Simulation summary

Compound & Case & Method & Remark & A_iso(¹¹⁵In) [MHz] & ¹¹⁵In dipolar hyperfine coupling T (A∥ = A_iso + 2T) [MHz] \\
\hline
c-In₂O₃ & Tc substitutional on In, charge +1, spin 3/2, on the In site with 6 O at a mean 2.18 Å, about S6 symmetry, nucleus: In with 6 O at 2.12 to 2.27 Å, 3.35 Å from the atom with the most spin, mean of 6 alike & DD-PBE0 on HSE06 geometries & the isotropic part lacks core polarization & 64.1 & 1.99 \\